TmMo2O7F (space group P2/c); r2SCAN meta-GGA; nearest neighbours (Mo–O): 1.71 Å; nearest neighbours (Tm–F): 2.11 Å